When orthorhombic Rb2SeO4 (Pnma, #62) is calculated with r2SCAN, the electronic dielectric constant is 2.44, the ionic part of the relative permittivity is 4.25, the refractive index (RI) is 1.56, the optical anisotropy Δn is 0.010, the electronic zero-frequency reflectivity R(0) is 0.048 and the clamped-ion polarisability is 10.3 Å³ per formula unit. In the lab, it shows a refractive index of 1.5537 (orthorhombic, single crystal, at 589 nm, middle principal value).

We ran HSE06 on monoclinic GaTaO4 (C2/m, #12) and found that its electronic dielectric constant is 3.75, its refractive index (RI) is 1.94, its optical anisotropy Δn is 0.066, its electronic zero-frequency reflectivity R(0) is 0.102 and its clamped-ion polarisability is 8.51 Å³ per formula unit.

We ran HSE06 on orthorhombic FeAlO3 (Pna21, #33) and found that its electronic dielectric constant is 4.26, its refractive index (RI) is 2.06, its optical anisotropy Δn is 0.064, its electronic zero-frequency reflectivity R(0) is 0.121 and its clamped-ion polarisability is 6.15 Å³ per formula unit.

When triclinic BiScS2 (P1, #1) is calculated with r2SCAN and r2SCAN+rVV10, the electronic dielectric constant is 10.3, the ionic part of the relative permittivity is 10.7, the refractive index (RI) is 3.22, the optical anisotropy Δn is 0.578, the electronic zero-frequency reflectivity R(0) is 0.276 and the clamped-ion polarisability is 18.1 Å³ per formula unit.

We ran HSE06 on SrGe(PO4)2 (C2/c) and found that its electronic dielectric constant is 2.72, its refractive index (RI) is 1.65, its optical anisotropy Δn is 0.021, its electronic zero-frequency reflectivity R(0) is 0.060 and its clamped-ion polarisability is 12.8 Å³ per formula unit.

When monoclinic Sr5N2Se2 (C2/m, #12) is calculated with r2SCAN and r2SCAN+rVV10, the electronic dielectric constant is 5.44, the ionic part of the relative permittivity is 10.7, the refractive index (RI) is 2.33, the optical anisotropy Δn is 0.052, the electronic zero-frequency reflectivity R(0) is 0.160 and the clamped-ion polarisability is 33.4 Å³ per formula unit.

We ran r2SCAN+U and HSE06 on monoclinic Mg5VO6 (C2/m, #12) and found that its electronic dielectric constant is 3.25, its ionic part of the relative permittivity is 6.27, its refractive index (RI) is 1.80, its optical anisotropy Δn is 0.001, its electronic zero-frequency reflectivity R(0) is 0.082 and its clamped-ion polarisability is 11.6 Å³ per formula unit.

When monoclinic FeSn(PO4)2 (P21/m, #11) is calculated with HSE06, the electronic dielectric constant is 2.94, the refractive index (RI) is 1.71, the optical anisotropy Δn is 0.027, the electronic zero-frequency reflectivity R(0) is 0.069 and the clamped-ion polarisability is 13.6 Å³ per formula unit.